Q: What does r²SCAN+rVV10 give for a C atom (in CH3; bonded to 3 H, and to Si of the surface) of reacted AlMe3 (split into C2H6Al (on O) and CH3 (on Si)) on a-SiO2 functionalized with OH at 4.1 groups/nm² (adsorbed at an areal density of 0.69/nm²) (remark: one small patch, and a learned potential made the glass; the surface is metastable, as it has a lower form; other products may be lower)?
A: The r(C-H) is 1.09 Å, the C(adsorbate)-Si(surface) bond distance is 1.82 Å and the height relative to the topmost heavy atom of the surface before adsorption is 0.7 Å.